formula; space group; case; theory; result
BaSrCl4 (barium strontium chloride); P4/mmm; -; PET-MAD-S 1.6 (machine-learned potential); "shear modulus (Hill average) 13.52 GPa; Young's modulus (Hill average) 35.98 GPa; elastic constant C11 52.91 GPa; elastic constant C12 31.23 GPa; elastic constant C13 21.42 GPa; elastic constant C33 65.00 GPa"
NaLiTa2O6 (sodium lithium tantalum oxide); R3; R3-type order, 50% pairs of dissimilar atoms; r2SCAN; energy relative to the R3 order with 100% unlike pairs 149.4 meV/atom
WTeO6; Cmmm; +0.8% biaxial strain in the (100) plane; PBE0@PBE; calculated band gap 3.4 eV
Nb2Ti2BiSb (niobium titanium bismuth antimonide); I4mm; -; PET-MAD-S 1.6 (machine-learned potential); volume 21 Å³/atom